Within r2SCAN+rVV10, ScNi2Pt2Au (space group Imm2) (remark: doubtful: the cell and its end members may not have kept one structure) is found to have a mixing energy relative to ScNi₄Au and ScPt₄Au in the F-43m structure of -73.53 meV/atom.

rhombohedral ScNiPt₃Au intermetallic (space group R3m, #160) was studied in PBEsol (remark: doubtful: the cell and its end members may not have kept one structure), where its mixing energy relative to ScNi₄Au and ScPt₄Au in the F-43m structure equals -55.18 meV/atom.